First-principles data

crystal  system  theory  remark  Bader charge of O (ground state) [e]  Bader charge of O (with the core hole, counting its charge) [e]
α-cristobalite SiO2(101) with 4.9 single silanols per nm²  surface O atom (bonded to Si, and to Mo of the adsorbate; 0.1 Å above the adsorbate-free surface's top heavy atom) beside the adsorbed product of the step O-H* + MoOCl4 → O-MoOCl3* + HCl, coverage 0.61 per nm²  r²SCAN on r²SCAN+rVV10 geometries  the product may have lower forms  -1.25  -0.79